- 2H-tungsten diselenide in No. 194, Nb-O pair (NbW–OSe), 2H polytype, at the measured lattice, charge -1, atom: W with 1 O at 2.06 Å and 5 Se at 2.52 to 2.54 Å, 2.1 Å from the defect: r2SCAN meta-GGA Bader charge of W (ground state) 1.27 e, change in the Bader charge of W (from the perfect crystal) 0.17 e
- adsorbate-free W (110) facet, surface W atom (bonded to 10 W, and to Ti of the adsorbate; level with the adsorbate-free surface's top heavy atom; one of 2 alike) beside the adsorbed product of the step TiCl2* → TiCl* + Cl* (earlier: TiCl4 dissociates at its bond to Cl, then the fragment gives Cl to the face), coverage 0.88 per nm²: r2SCAN on r2SCAN+rVV10 geometries (remark: the product may have lower forms) Bader charge of W (ground state) -0.22 e, Bader charge of W (with the core hole, counting its charge) -0.84 e